Calculated properties

Calculations on CeCuSn [P63mc] with r2SCAN yield a nearest neighbours (Cu–Sn) of 2.70 Å and a nearest neighbours (Ce–Cu) of 3.08 Å.
With r²SCAN+U, we obtain for CuZnNiF6 [P42nm] a nearest neighbours (Cu–F) of 1.93 Å, a nearest neighbours (Ni–F) of 1.96 Å and a nearest neighbours (Zn–F) of 1.97 Å.
With r2SCAN, we obtain for Cu2SeF [C2/m] a nearest neighbours (Cu–F) of 2.12 Å and a nearest neighbours (Cu–Se) of 2.33 Å.
Calculations on LaMgAuSi2 [I-4m2] with r2SCAN yield a nearest neighbours (Si–Si) of 2.35 Å, a nearest neighbours (Au–Si) of 2.63 Å, a nearest neighbours (Mg–Si) of 2.63 Å and a nearest neighbours (La–Si) of 3.26 Å.
Calculations on CsCuF3 [I4/mcm] with r2SCAN yield a nearest neighbours (Cu–F) of 1.85 Å and a nearest neighbours (Cs–F) of 3.04 Å.
Calculations on C20H11ClN2O2 [P-1] with r²SCAN+rVV10 yield a nearest neighbours (C–H) of 1.08 Å, a nearest neighbours (C–O) of 1.22 Å, a nearest neighbours (C–N) of 1.30 Å, a nearest neighbours (C–C) of 1.38 Å and a nearest neighbours (C–Cl) of 1.74 Å.
With r²SCAN+U, we obtain for Sr2Co2O5 [Pm] a nearest neighbours (Co–O) of 1.78 Å and a nearest neighbours (Sr–O) of 2.41 Å.
With r2SCAN, we obtain for YFe2Si3 [Cmcm] a nearest neighbours (Fe–Si) of 2.29 Å and a nearest neighbours (Y–Si) of 2.97 Å.
Calculations on TiCo4Ge6 [I-42m] with r2SCAN yield a nearest neighbours (Co–Ge) of 2.27 Å and a nearest neighbours (Ti–Co) of 2.76 Å.
With r2SCAN, we obtain for La2Ru2Al [C2/c] a nearest neighbours (Ru–Al) of 2.58 Å and a nearest neighbours (La–Ru) of 2.59 Å.
With r2SCAN, we obtain for MgIn2F4 [I4/mmm] a nearest neighbours (Mg–F) of 1.97 Å and a nearest neighbours (In–F) of 2.79 Å.
With r2SCAN, we obtain for ScTiSi [P-62m] a nearest neighbours (Ti–Si) of 2.58 Å and a nearest neighbours (Sc–Si) of 2.84 Å.
Calculations on VZn2 [Cmcm] with r2SCAN yield a nearest neighbours (V–V) of 2.55 Å and a nearest neighbours (Zn–Zn) of 2.61 Å.
With r²SCAN+U, we obtain for MnVO3 [Cmcm] a nearest neighbours (V–O) of 1.66 Å and a nearest neighbours (Mn–O) of 1.98 Å.
With r2SCAN, we obtain for Ag2PbGeS4 [Ama2] a nearest neighbours (Ge–S) of 2.22 Å, a nearest neighbours (Ag–S) of 2.49 Å and a nearest neighbours (Pb–S) of 2.90 Å.
With r2SCAN, we obtain for V3MoRu2 [Cmmm] a nearest neighbours (V–Mo) of 2.58 Å and a nearest neighbours (V–Ru) of 2.59 Å.
With r2SCAN, we obtain for Sc2RuGe [P4/mmm] a nearest neighbours (Sc–Ge) of 2.82 Å and a nearest neighbours (Sc–Ru) of 2.82 Å.
With r2SCAN, we obtain for La2MgCo2 [Cmmm] a nearest neighbours (Co–Co) of 2.25 Å, a nearest neighbours (La–Co) of 3.02 Å and a nearest neighbours (Mg–Co) of 3.19 Å.
Calculations on K2SrAsS4 [P1] with r²SCAN+rVV10 yield a nearest neighbours (As–S) of 2.16 Å, a nearest neighbours (Sr–S) of 2.83 Å and a nearest neighbours (K–S) of 3.04 Å.
Calculations on PtSiSb [P21/c] with r2SCAN yield a nearest neighbours (Pt–Si) of 2.41 Å and a nearest neighbours (Si–Sb) of 2.61 Å.
With r2SCAN, we obtain for Rh5Be6Zn [Immm] a nearest neighbours (Rh–Be) of 2.30 Å and a nearest neighbours (Be–Zn) of 2.51 Å.
Calculations on Sr3Pt4As4 [Immm] with r2SCAN yield a nearest neighbours (Pt–As) of 2.44 Å, a nearest neighbours (Sr–Pt) of 3.19 Å and a nearest neighbours (Sr–As) of 3.28 Å.
With r2SCAN, we obtain for La3PtSi3 [C2/m] a nearest neighbours (Si–Si) of 2.39 Å, a nearest neighbours (Pt–Si) of 2.50 Å and a nearest neighbours (La–Si) of 3.06 Å.
With r2SCAN, we obtain for Eu(CH3ON)2(HCO2)3 [C2] a nearest neighbours (N–H) of 1.01 Å, a nearest neighbours (H–C) of 1.09 Å, a nearest neighbours (C–O) of 1.24 Å and a nearest neighbours (Eu–O) of 2.37 Å.